Simulation summary

[ωB97M-V/C-PCM//B3LYP-D4] Ge-O cleavage by aqueous HO2⁻ (O-O bond preserved) in a Ge(OH)3-OGe(OH)3 cluster representing GeO2, 3 additional explicit water molecules, 1 M etchant, associative mechanism (remark: this method missed its lab check): ΔG(separated reactants → reactant complex) at 25 °C = -30.3 kJ mol⁻¹, activation free energy ΔG‡ from the isolated reactants to TS1 at 25 °C (H transfer with formation of the Ge-O bond) = -16.9 kJ mol⁻¹, ΔGIM relative to the sum of the isolated reactants (adduct intermediate, T = 25 °C) = -50.9 kJ mol⁻¹, ΔG of TS2 vs. separated reactants (Ge–O cleavage, 25 °C) = -2.6 kJ mol⁻¹, free energy of the product complex with respect to the isolated reactants at 25 °C = -37.6 kJ mol⁻¹
[r2SCAN] InGaZnO4 (amorphous, quench rate = 3 K/ps), In atom (bonded to 4 O; to 5 O without the defect; 2.48 Å from the defect) at an O vacancy (charge +2; the missing O was bonded to 2 In, 1 Ga and 1 Zn; nearest metals In at 2.4 Å, In at 2.5 Å, Zn at 2.5 Å, Ga at 2.9 Å and Ga at 3.4 Å) (remark: such values missed their lab check, which had only other elements; a learned potential made the glass): quadrupole coupling constant C_Q of ¹¹⁵In = 318 MHz, EFG asymmetry parameter η = 0.35
[rev-vdW-DF2//r2SCAN+rVV10] (110)-oriented rutile TiO2 with a bare surface, reaction Ti(HCOO)4* + 4 H* (on O) → Ti vacancy holding 4 H + Ti(HCOO)4(g) at a top Ti atom (originally bonded to 5 O), 1.15 nm^2 surface supercell (remark: not checked against measurements; a state may be metastable; sensitive to the slab's thickness): energy to desorb the etch product = 3.06 eV
[HISS] Si vacancy near the pseudomorphic Si0.75Ge0.25/Si(001) interface, 2.0 Å into the Si from interface 1, Si coordination 4 (remark: one site in one model; a nearby site is lower; a lower state of another sort isn't counted; the same calculation in HSE06 missed its lab check): effective correlation energy U (negative for negative-U behavior), charge state +1 = 0.33 eV, effective correlation energy U (negative for negative-U behavior), charge state 0 = 0.42 eV, effective correlation energy U (negative for negative-U behavior), charge state -1 = 0.33 eV